formula, symmetry, case, theory, remark, CQ(¹⁷O) [MHz], atomic spin population (Voronoi partitioning) [electrons]
monoclinic hafnium oxide, No. 14, "Al_Hf–Zr_Hf, charge 0, spin 1/2, about C1 symmetry, nucleus: O with 3 Hf at 2.04 to 2.17 Å, 2.74 Å from the atom with the most spin", r2SCAN on HSE06 geometries, "a lower, rearranged state exists", 1.13, 0.054